Simulation summary

HISS+SOC gives the (010) surface of ScBi3Se6 in P21/m (6.0 Å film) an EA of 4.51 eV. HSE06 gives the (101) facet of PdSe in P4$_{2}$/mmc (t$_{film}$ = 12.7 Å) (remark: doubtful) an EA of 5.18 eV. GGA-PBEsol predicts that a slab cut parallel to the (010) plane of PbLi$_{2}$O$_{3}$ (t ≈ 14 Å, outermost Pb atoms replaced with Sn) has an EA of 4.78 eV. TASK gives the (100) surface of GaAl2As3 in Pmn21 (4.0 Å film) an EA of 3.05 eV. r²SCAN+rVV10+SOC predicts that the (11$\bar{2}$0) facet of CaBaS$_{2}$ in P6$_{3}$/mmc (t$_{film}$ = 10.4 Å) has an EA of 1.59 eV. WC predicts that the (110) facet of VAlO$_{4}$ in Cmcm (t$_{film}$ = 4.5 Å) has an EA of 6.34 eV. HSE06 predicts that the (10$\bar{1}$0) facet of TiLiRb$_{2}$Cl$_{6}$ in P$\bar{3}$m1 (t$_{film}$ = 12.1 Å) has an EA of 2.61 eV. GGA-PBEsol gives a neutral vacant O site in a sheet of SrO$_{4}$Cl$_{2}$ (28 atoms per supercell) (remark: doubtful) an EA of 2.35 eV.